DFT results

1. Sn_Ga with added F near the a-HfO2/a-InGaZnO4 interface, 1.1 Å into the amorphous InGaZnO4 from interface 1: HSE06 (remark: one site in one model; this method missed its lab check) 17O isotropic hyperfine interaction at the main spin-bearing atom, charge state +1 -55.5 MHz
2. Ga on Hf's site near the interface of amorphous HfO2 on amorphous In3GaZn2O8, 0.1 Å into the amorphous In3GaZn2O8 from interface 1, at a site bonded to 6 O: HSE06 (remark: one site in one model; this method missed its lab check) 17O isotropic hyperfine interaction at the main spin-bearing atom, charge state 0 -62.9 MHz